A substitutional boron impurity at the aluminum site in tialite (Al2TiO5) (1 in 12) was studied in r²SCAN, where its ΔE_sub equals 3.25 eV.

As substituting for Se (next to 3 Mo) in WMoS2Se2 in P3m1 (1 in 8) was studied in r²SCAN+D3(BJ), where its ΔE_sub equals 1.51 eV.

Within GGA-PBEsol, a substitutional cadmium impurity at the indium site in rocksalt InAs in Fm-3m (1 in 16) is found to have a ΔE_sub of 0.38 eV.

A substitutional silver impurity at the indium site in Au1 In1 Mg1 in F-43m (1 in 16) was studied in GGA-PBEsol (remark: doubtful), where its ΔE_sub equals 0.64 eV.

A substitutional chromium impurity at the vanadium site in C1 Nb1 Sn1 V1 in P-3m1 (1 in 8) was studied in r²SCAN+rVV10 (remark: doubtful), where its ΔE_sub equals 0.93 eV.

Within GGA-PBEsol, a substitutional nitrogen impurity at the oxygen site (6-fold site) in Ca6 O8 Pt1 in Fm-3m (1 in 32) is found to have a ΔE_sub of 5.80 eV.

Within HSE, a substitutional copper impurity at the platinum site (next to 4 Ge, 3 Pd and 3 Pt) in Ge2 Ni1 Pd1 Pt2 in P3m1 (1 in 12) is found to have a ΔE_sub of 1.19 eV.

A substitutional calcium impurity at the titanium site in C15 TiCr2 (1 in 8) was studied in mBEEF, where its ΔE_sub equals 4.51 eV.

Within r²SCAN, a substitutional germanium impurity at the aluminum site (9-fold site) in Al5 La3 Ni1 in P31m (1 in 15) is found to have a ΔE_sub of -1.09 eV.

Within HSE, Ba substituting for Cs in CsTlIn2I4 in P2/m (1 in 4) is found to have a ΔE_sub of -0.04 eV.

Within vdW-DF3-opt2, a substitutional indium impurity at the gallium site in Ga2 P1 Ti6 in P-62m (1 in 6) is found to have a ΔE_sub of 1.15 eV.

A substitutional indium impurity at the tantalum site in B-Ta2O5 (1 in 8) was studied in MS1 (remark: doubtful: it includes the strain energy of another functional's geometry), where its ΔE_sub equals 8.21 eV.